Computed values

Calculations on chalcopyrite zinc tin nitride (space group I-42d, tetragonal) with DFT-r2SCAN yield a mean atomic volume of 13.5 Å³ per atom. With DFT-r2SCAN, we obtain for SrIr<sub>4</sub>B<sub>4</sub> (space group I4/m, tetragonal) a computed band-gap energy of 0.00 eV. Calculations on LaRh<sub>5</sub>As<sub>3</sub> (space group Cmcm, orthorhombic) with DFT-r2SCAN yield a mass density of 9.40 g/cm^3, a decomposition energy (negative if stable) of 75 meV/atom, a cohesion energy of 5.16 eV per atom and a DOS(E<sub>F</sub>) of 0.47 per eV per atom. With DFT-r2SCAN, we obtain for LiBaAsP<sub>6</sub> (space group P2<sub>1</sub>/m, monoclinic) a total magnetic moment per atom of 0.00 μB per atom. With DFT-r2SCAN, we obtain for ScPtBe (space group Pnma, orthorhombic) (without spin polarization) an enthalpy of formation of -0.97 eV per atom. Calculations on CsAgMnF6 (space group Imma) with r2SCANh yield an enthalpy of formation of -2.50 eV per atom. Calculations on RbMgP (space group P4/nmm) with DFT-HSE06 yield a computed min. direct gap of 2.47 eV. With DFT-r2SCAN, we obtain for TiFe2Co5 (space group P4/mmm) a mean atomic volume of 11.7 Å³ per atom.